formula  system  theory  remark  result
interstitial H in amorphous In-W oxide (In:W = 14:1)  156-atom sample no. 2, Fermi level at the conduction band minimum, against ½H2  HSE06 (relaxed in HSE06)  a learned potential made the glass; not checked against measurements; includes a lasting rearrangement of the glass  lowest formation energy over all sites for a hydroxyl next to two trapped electrons at charge -1 0.09 eV
interstitial H in amorphous Ga-Zn oxide (Ga:Zn = 5:1)  174-atom sample no. 3, Fermi level at the conduction band minimum, against ½H2  HSE06  a learned potential made the glass; not checked against measurements  lowest formation energy over all sites for a hydroxyl next to two trapped electrons at charge -1 0.17 eV
interstitial H in amorphous Sn-Zn oxide (Sn:Zn = 1:2)  154-atom sample no. 2, Fermi level at the conduction band minimum, against ½H2  DD-PBE0  a learned potential made the glass; not checked against measurements  formation energy at the energetically preferred site for net charge -1, taking only the hydride form for the -1 state -0.23 eV; lowest formation energy over all sites for a hydroxyl next to two trapped electrons at charge -1 -1.00 eV
H interstitial in amorphous In-Hf-O (In:Hf = 5:1)  number of atoms: 155, sample index: 3, Fermi level: CBM, reference: ½H₂  HSE06  a learned potential made the glass; not checked against measurements; includes a lasting rearrangement of the glass  lowest formation energy over all sites for a hydroxyl next to two trapped electrons at charge -1 0.46 eV
interstitial H in amorphous In-Ga oxide (In:Ga = 3:1)  180-atom sample no. 7, Fermi level at the conduction band minimum, against ½H2  DD-PBE0  a learned potential made the glass; not checked against measurements; includes a lasting rearrangement of the glass  lowest formation energy over all sites for a hydroxyl next to two trapped electrons at charge -1 0.22 eV
an O vacancy in amorphous Ga-Zn oxide (Ga:Zn = 1:1)  162-atom sample no. 5, Fermi level at the conduction band minimum, against ½O2  HSE06 (relaxed in HSE06)  a learned potential made the glass; not checked against measurements  E_form (q = +2, most stable site) 3.35 eV
interstitial H in amorphous In-Si-Zn oxide (In:Si:Zn = 3:1:2)  145-atom sample no. 4, Fermi level at the conduction band minimum, against ½H2  HSE06  a learned potential made the glass; not checked against measurements; includes a lasting rearrangement of the glass  lowest formation energy over all sites for a hydroxyl next to two trapped electrons at charge -1 0.05 eV
interstitial H in amorphous In-Sn-Zn oxide (In:Sn:Zn = 1:1:1)  150-atom sample no. 3, Fermi level at the conduction band minimum, against ½H2  HSE06  a learned potential made the glass; not checked against measurements; includes a lasting rearrangement of the glass  lowest formation energy over all sites for a hydroxyl next to two trapped electrons at charge -1 -0.46 eV